Computed values

Calculations on TiTaSiGe (Pmn21) with DFT-PBE yield a calculated electronic band gap of 0.00 eV. Calculations on Ba2Ge (Pnma) (+1% uniaxial strain along [100]) with DFT-PBEsol yield a calculated electronic band gap of 0.00 eV. Calculations on CsPbI3 (Pm-3m) (at a pressure of 2 GPa) with GW (G₀W₀@PBE) yield a calculated electronic band gap of 1.69 eV. With DFT-PBEsol, we obtain for LuInGa2O6 (R3) (-0.8% equibiaxial strain in (0001)) a calculated electronic band gap of 2.62 eV.